Q: What does DFT-r2SCAN give for a (010) slab of YSc2PtGa3Ge2 (Amm2) (5.9 Å slab)?
A: The surface formation energy is 1.07 J m-2.

Q: What does DFT-HSE06 give for MnFeGe (Pmmn)?
A: The calculated band-gap energy is 0.00 eV.

Task: estimate the PET-MAD-S 1.6 (machine-learned potential) result for Ag4In (I4/m).
Answer: enthalpy of formation -0.03 eV/atom

Q: What does r2SCAN+SOC give for a (11-20) slab of CaAg2S2 (P-3m1) (10.3 Å slab)?
A: The valence band maximum below the vacuum level is 4.91 eV.

Q: What does rVV10 give for ordered Nb2Se0.75S0.25 (I4mm)?
A: The enthalpy of formation is -0.54 eV/atom.

Q: What does DFT (LDA) give for Hg_Cd (site 2 of 3) in Cd3PI3 (Pm) (sublattice concentration 1/12)?
A: The calculated largest spacing between adjacent energy levels near the Fermi level is 1.106 eV and the calculated electronic gap between occupied and empty levels is 1.106 eV.

Task: estimate the DFT-PBEsol result for ScZrSi (P4/nmm).
Answer: DOS within ~0.2 eV of EF 0.812 states/eV per atom, Voigt–Reuss–Hill shear modulus 45.58 GPa, Hill-averaged Young's modulus 118.4 GPa, stiffness matrix element C11 129.2 GPa, stiffness matrix element C12 86.24 GPa and stiffness matrix element C13 60.04 GPa

Task: estimate the DFT-PBEsol result for neutral V_N (site 3 of 6) in Cr3NbTi2N6 (P3m1) (supercell size: 48 atoms, reference: pure elements).
Answer: formation energy 2.06 eV